Computed values

AlN, migration of the argon interstitial, q=0 by HSE06 (remark: r2SCAN's barrier changed by +0.46 eV from the smaller supercell to the larger, so it may not be converged in the cell's size) → migration barrier (within the (0 0 1) plane) 1.48 eV
YF3 in Pnma, C migration by the interstitial mechanism, orthorhombic, charge +4 by r²SCAN → migration barrier (along [0 1 0]) 1.97 eV, upper bound on the migration barrier (in all three dimensions) 2.41 eV
SiO2 in P3_221, migration of the platinum interstitial, α-quartz, q=0 by HSE06 → migration barrier (along [0 0 1]) 0.47 eV
SnO, C migration by the interstitial mechanism, tetragonal, charge -2 by RPA+ on r²SCAN's orbitals (remark: In r2SCAN a form with the displaced host atom further from the guest, or the host further rearranged, lies up to 0.8 eV below the lowest compact form; this method missed its lab check) → migration barrier (within the (0 0 1) plane) 1.41 eV
CaF2 in Fm-3m, gallium–vacancy pair moving on the calcium sublattice, fluorite-type, q=-1 by r²SCAN → migration barrier (in all three dimensions) 1.66 eV
orthorhombic Ba2SiO4 in Pnma, Ba migration by the vacancy mechanism, charge: 2, path: the easiest by HSE06 on a learned potential's paths → migration barrier 1.55 eV
Al2O3 in C2/m, migration of the lanthanum interstitial, θ-phase, q=+3 by HSE06 → migration barrier (along [0 1 0]) 1.49 eV
Sn3O4 in P21/c, O migration by the vacancy mechanism, charge: -2, path: the easiest by HSE06 on a learned potential's paths → migration barrier 0.84 eV
InP in F-43m, Sb migration by the interstitial mechanism, zinc-blende, charge +1 by r²SCAN → migration barrier (in all three dimensions) 1.04 eV
BeZn3S4 in I-42m, sulfur diffusion via vacancies, ion charge: -2, path: the easiest by r²SCAN on a learned potential's paths → migration barrier 1.71 eV
Si, indium–vacancy pair moving on the silicon sublattice, q=-1 by RPA+ on HSE06's orbitals (remark: In r2SCAN, at the lowest form, the triplet lies only +0.02 eV from the closed shell before it relaxes, and it has a path only in the smaller cell; r2SCAN's value in the smaller cell, where this and the later corrections are taken, differs from the larger cell's by 0.20 eV; The program warned of gap_may_close; this method missed its lab check) → migration barrier (in all three dimensions) 2.25 eV
GaN, migration of the argon interstitial, q=0 by HSE06 → migration barrier (within the (0 0 1) plane) 1.17 eV
WS2 in P6_3/mmc, migration of the calcium interstitial, bulk 2H, q=+2 by HSE06 (remark: r2SCAN's barrier changed by -0.29 eV from the smaller supercell to the larger, so it may not be converged in the cell's size) → migration barrier (within the (0 0 1) plane) 1.56 eV
G-La2Si2O7 in P2_1/c, migration of the lanthanum interstitial, ion charge: 3, path: the easiest by HSE06 on a learned potential's paths → migration barrier 1.91 eV
BeO, migration of the chlorine interstitial, wurtzite, q=+1 by RPA+ on r²SCAN's orbitals (remark: this method missed its lab check) → migration barrier (within the (0 0 1) plane) 2.08 eV
SiC in F-43m, Bi migration by the vacancy mechanism, 3C, on Si's site, paired with a vacancy of Si, charge 0, unpaired electrons: 1 by r²SCAN (remark: The lowest form's or the saddle's largest moves, in the smaller cell and then in HSE06, add up to over 0.8 Å, so HSE06's value is less sure) → migration barrier (in all three dimensions) 5.24 eV, top of the highest hop in which the guest moves 4.19 eV